DFT results

Task: estimate the r²SCAN result for a (102) slab of Al3GeN5Zn in No. 4.
Answer: surface energy 2.11 J m⁻²

Q: What does HSE give for zirconia (ZrO2) in No. 61?
A: The calculated E_gap is 5.44 eV.
Measurements on ZrO2 (phase not stated) find a band gap of 5.8 eV.

Task: estimate the the RPA on parting layers (on PBEsol's orbitals, with r²SCAN+rVV10's spacing and relaxation) result for monoclinic BiLaOS2.
Answer: exfoliation energy in the random phase approximation 32.9 meV/Å^2

Task: estimate the r²SCAN result for BiMgO6Ta in No. 113.
Answer: E_f -2.25 eV atom⁻¹

Q: What does r²SCAN give for a (100) slab of N5Ta2V in No. 63?
A: The surface energy is 1.13 J m⁻².

Task: estimate the r²SCAN result for Al2C2Ta2Zr in No. 166.
Answer: ρ_calc 8.55 g/cc, decomposition energy (negative if stable) 109 meV per atom, cohesive energy 6.86 eV atom⁻¹ and density of states at the Fermi energy 0.37 per eV per atom

Q: What does r²SCAN give for Hf3O4Zr9 in No. 155?
A: The B0 is 145 GPa.

Q: What does r²SCAN give for H2OZn in No. 156?
A: The ρ_calc is 3.42 g/cc, the decomposition energy (negative if stable) is 88 meV per atom and the cohesive energy is 2.98 eV atom⁻¹.

Task: estimate the r²SCAN+rVV10 result for beryllium sulfate (BeSO4) in No. 148.
Answer: modulus of rigidity 22 GPa and Young's modulus 52 GPa

Task: estimate the r²SCAN result for La2LuZr4S10 in Cmcm.
Answer: B0 91 GPa

Task: estimate the r²SCAN-L result for Be17Nb2 in No. 166.
Answer: ρ_calc 3.37 g/cc and density of states at the Fermi energy 0.22 per eV per atom
In experiments on it, the density is 3.2 g/cm³.

Task: estimate the r²SCAN+rVV10 result for defect chalcopyrite Al2CdTe4.
Answer: B0 33 GPa